Calculations on V_Ge near the interface of SiO2 on strain-relaxed Si0.25Ge0.75(001) (3.3 Å into the Si0.25Ge0.75 from interface 2, at a site bonded to 3 Ge + 1 Si) with r2SCAN (remark: one site in one model; a metastable level in HSE06; the defect moves or rebonds away from this site; its rebonding leaves an atom further out short of a bond; not converged with the cell's size; the same calculation in HSE06 missed its lab check) yield an ε(-3/-4) − E_VBM, Si0.25Ge0.75 of 0.32 eV.